With HSE06, we obtain for missing O atom with S added, near the boundary of amorphous Al$_2$O$_3$ on amorphous In$_3$GaZn$_2$O$_8$ (0.4 Å into the amorphous In3GaZn2O8 from interface 1) (remark: one site in one model; a metastable level; the glass itself may hold the carrier; the passivant doesn't stay bonded at the defect; includes a wider rearrangement of the stack; this method missed its lab check) a trap energy E$_T$ − E$_V$ for the +3/+2 transition, with respect to the a-In$_3$GaZn$_2$O$_8$ valence band of 0.94 eV.